Simulation summary

We ran AM05 on MgPt2Si2 (C2/m) and found that its atomic volume is 16.3 Å^3/atom. When Ga4Al3As7 (R3m) is calculated with GGA-PBEsol (remark: doubtful), the average high-frequency dielectric constant is 11.87, the average lattice thermal conductivity at 300 K is 28.36 W/m·K, the κL (⊥ c, 300 K) is 32.04 W/m·K, the c-axis κ_lat at 300 K is 20.98 W/m·K, the isotopically pure lattice thermal conductivity κ_pure at 300 K, averaged over x, y and z is 28.66 W/m·K and the mean long-wavelength refractive index is 3.446. When CsKAg2O4 (C2) is calculated with r2SCAN+D3(BJ), the atomic volume is 22.2 Å^3/atom. When BaPbHf2O6 (Imm2) is calculated with HSE06 hybrid DFT, the calculated minimum direct band gap is 5.119 eV. We ran GGA-PBEsol on Pd9In2Sn (P-3m1) and found that its DOS near EF (about ±0.4 eV) is 0.693 states/eV per atom, its Voigt–Reuss–Hill shear modulus is 50.50 GPa, its VRH-averaged elastic modulus E is 138.2 GPa, its highest zone-center phonon frequency of the computed cell is 205.4 cm^-1, its enthalpy of mixing ΔH_mix from the Pm-3m end members Pd3Sn and Pd3In is 0.964 meV atom⁻¹ and its Poisson's ratio νH in the Hill approximation is 0.368. When ZrGe2 (P21/m) is calculated with r2SCAN meta-GGA, the cell parameter a is 3.817 Å, the lattice constant b is 3.769 Å, the lattice parameter c is 7.847 Å, the calculated density is 7.173 g/cc, the ⟨dNN⟩ is 2.678 Å and the avg. distance from Ge to its 8 NNs is 2.804 Å. We ran r2SCAN meta-GGA on CaAu (Cmcm) (remark: without LO-TO splitting) and found that its highest optical phonon frequency at Γ is 192 cm^-1. When ordered In0.2Ga0.8P0.6Sb0.4 (R3m) is calculated with r2SCAN50, the atomic volume is 24.0 Å^3/atom. We ran HSE06 hybrid DFT on Na3Cl2Br (P-3m1) and found that its calculated electronic band gap is 5.50 eV. When In2GaAlAs4 (P-4m2) is calculated with DFT-LDA, the ΔEf is -0.28 eV/atom. We ran r2SCAN+D3(BJ) on CaMgAgAlS4 (I-4) and found that its ΔEf is -1.46 eV/atom. When InGaB2N4 (I-42m) (-0.8% biaxial strain in the (110) plane) is calculated with r2SCAN meta-GGA, the cell parameter a is 4.080 Å, the lattice parameter c is 8.764 Å, the calculated density is 5.968 g/cc, the ⟨dNN⟩ is 1.741 Å, the distance from gallium to the closest atom in its first coordination shell is 1.927 Å and the maximum first-shell bond length around gallium is 1.933 Å.